With HSE06, we obtain for Cs₅O₆Re (space group C2/m) (element: O) a principal component of the electric field gradient at the oxygen nucleus of 2.98 10²¹ V/m², an O quadrupolar asymmetry parameter ηQ of 0.08, a CQ(¹⁷O) of 1.85 MHz and a highest ¹⁷O NQR frequency of 0.55 MHz. With r2SCAN, we obtain for Nb₂Si₄V₃ (space group P2₁/c) a bulk modulus of 199 GPa. Calculations on the (101) surface plane of Hf₅N₅Sc (space group C2/m) with r2SCAN yield an electron work function of 2.59 eV. Calculations on C₄Hf₃Ta (space group R3̄m) with r2SCAN yield an rms Fermi velocity of 7.48 10⁵ m/s, a Drude plasma frequency for E ∥ a of 5.04 eV, an unscreened plasma frequency along b of 5.04 eV and a plasma frequency along the c axis of 4.60 eV. With r²SCAN+rVV10, we obtain for the (001) surface plane of monoclinic barium orthotitanate an E_vac − E_VBM of 4.59 eV. With r²SCAN+rVV10, we obtain for Bi₂Se₄Sn (space group R3m) a magnetic moment per atom of 0.00 μB/atom. Calculations on Al₄CoSr (space group Pmma) with r2SCAN yield a density of 3.75 g/cm³, a formation energy with respect to competing phases of 26 meV per atom, a crystal binding energy relative to isolated atoms of 3.84 eV atom⁻¹ and a total density of states (TDOS) at EF of 0.36 per eV per atom. Calculations on HScSi (space group Cmcm) with r2SCAN yield a calculated VBM–CBM gap of 0.00 eV. With r2SCAN, we obtain for N₅Sc₆ (space group C2/m) a ħω_p (r²SCAN) of 3.03 eV, a 300 K resistivity of 8-nm-wide square nanowires calculated with the r²SCAN functional of 44.3 μΩ cm, an electrical resistivity due to phonon scattering at 77 K, calculated with Ziman's formula and the r2SCAN functional of 0.55 μΩ cm, a Drude mean free time of electrons at 300 K from the r2SCAN functional of 27.8 fs, a r2SCAN phonon-limited TCR at 300 K of 0.520 % per K and a r2SCAN electrical resistivity anisotropy ratio (max/min) of 1.30. Calculations on sulvanite-type copper tantalum selenide with HSEsol yield a mean atomic volume of 22.5 Å^3/atom. With r²SCAN+rVV10, we obtain for the (107) surface plane of BaBi₂Pb₂ (space group I4/mmm) an electron work function of 3.64 eV. Calculations on Cd6In (space group P4/mmm) with r²SCAN, with independent particles yield a thin-film extinction coefficient (k) at λ = 193 nm of 1.34 and a film refractive index at 193 nm of 0.17. Calculations on Ir₃Zn₅ (space group Amm2) with r2SCAN yield a density of 13.58 g/cm³, a crystal binding energy relative to isolated atoms of 3.75 eV atom⁻¹ and a total density of states (TDOS) at EF of 0.353 per eV per atom. With derived from AMSET without the carriers' screening of phonons (r²SCAN's bands fitted to HSE06's, with spin-orbit coupling), and from the phonons' Boltzmann equation (r²SCAN), we obtain for Cu₂S₃SiTeZn (space group Cm) a maximum p-type thermoelectric figure of merit at 600 K (κL scaled from 300 K) of 0.38. When CdS (P63mc) is measured, the band gap is 2.42 eV (bulk). Calculations on wurtzite CdS (space group P63mc) with r2SCAN yield a calculated Eg^dir of 1.63 eV. Calculations on AuC₃Ta₂V₂ (space group P6₃/mmc) with r2SCAN yield a bulk modulus of 228 GPa.